Computed values

Formula; System; Method; Remark; Work function of the surface without the monolayer [eV]
pristine RuO2(110); ordered monolayer of the sulfonic acid C4H10O3S (R-SO3H → RSO3* + H*, R = butyl, H* on a surface anion), 3.4 molecules per nm², 2 per cell; r2SCAN+rVV10 on rev-vdW-DF2 geometries; "not checked against measurements; r2SCAN+rVV10's magnetism here may be an artefact"; 5.62